| crystal | case | method | remark | result |
|---|---|---|---|---|
| interstitial hydrogen in amorphous indium gallium zinc oxide (In:Ga:Zn = 3:2:1) | structure 7, 174 atoms per cell, EF = EC, μ = ½E(H₂) | r2SCAN | a learned potential made the glass; not checked against measurements | defect formation energy at the lowest-energy site, q = +1 -1.40 eV; most-stable-site formation energy (charge -1, only hydridic H counted at -1) 1.16 eV; minimum formation energy across sites in the -1 charge state (O–H configuration with two electrons trapped nearby) 0.36 eV |
| amorphous In-Ga-Zn oxide (In:Ga:Zn = 2:2:1) | O atom (bonded to 2 In and 1 Ga; 3.80 Å from the defect) at interstitial H (charge -1; as H on metal; nearest metals Ga at 1.5 Å, Ga at 2.5 Å, In at 2.6 Å, In at 3.0 Å and In at 3.1 Å) | r2SCAN | such values missed their lab check; a learned potential made the glass; usually not the lowest form at this charge; includes a lasting rearrangement of the glass | ¹⁷O quadrupolar coupling constant C_Q 4.82 MHz; quadrupolar asymmetry parameter ηQ 0.59 |